Computed values

Crystal, Case, Theory, Remark, Dissolution energy relative to bulk Zr [eV], Solution energy relative to a free zirconium atom [eV]
an extra Zr atom in amorphous Si3N4, "charge +4, Fermi level at mid-gap, mean over cells' lowest sites", DFT (r2SCAN), not checked against measurements; a learned potential made the glass; the guest binds to a flaw of the glass in some cells, 2.84, -2.83